DFT results

With DFT-r2SCAN, we obtain for hexagonal Hf2 In1 P1 in P63/mmc, #194 (-0.75% (0001) biaxial strain) an electronic density of states near the Fermi level (within about 0.2 eV) of 0.273 states/eV per atom, a strain energy per atom of 1.238 meV/atom and an average in-plane stress (tensile positive) of -1.287 GPa.
Calculations on tetragonal Au2 Bi2 O2 S1 Se1 in P4mm, #99 with DFT (LDA) yield an atomic volume of 17 Å³ per atom.
With r²SCAN+D3(BJ)-ATM+SOC, we obtain for triclinic C4H12Br6O4Ta2 in P-1, #2 (pressurized to 1 GPa) (remark: doubtful) an electron effective mass m* of 6.97 mₑ.
With r²SCAN+D3(BJ), we obtain for orthorhombic K2 O4 P1 Tl1 in Imm2, #44 (-1.5% (001) biaxial strain) a calculated Eg (direct) of 4.187 eV.
With HSE06+D3(BJ), we obtain for trigonal Pt4 S7 Se3 Sn1 in P3m1, #156 (pressurized to 3 GPa) an electronic density of states near the Fermi level (within about 0.4 eV) of 0.050 states/eV per atom.
Calculations on orthorhombic C2H6Cl5TaSe in Cmc21, #36 with r²SCAN+rVV10 yield a hole effective mass mh* harmonically averaged over directions of 3.988 mₑ.
Calculations on CdAl2Te4 in P-42m with DFT (LDA) yield a θD from elastic constants of 196.6 K.
Calculations on orthorhombic Br1 Lu1 O1 in Pmmn, #59 with r²SCAN+D3(BJ) yield a G_Hill of 21.07 GPa, a Hill Young's modulus EH of 52.35 GPa and a νH of 0.242.